When the Sb_{Hf} defect in ordered Hf0.5Zr0.5O2 [Cmmm] is calculated with HSE, the Sb–O nearest-neighbour bond length for charge +1 is 2.00 angstrom, the magnitude of the Sb displacement from its lattice site for defect charge +1 is 0.00 angstrom, the Sb–O nearest-neighbour bond length for charge -1 is 2.18 angstrom and the magnitude of the Sb displacement from its lattice site for defect charge -1 is 0.02 angstrom. We ran HSE on Sb on Al's site in YAG (Y3Al5O12) [Ia-3d] (on the 16a site with 6 O neighbours at a mean 1.92 Å) and found that its Sb–O nearest-neighbour bond length for charge +2 is 1.96 angstrom and its magnitude of the Sb displacement from its lattice site for defect charge +2 is 0.00 angstrom.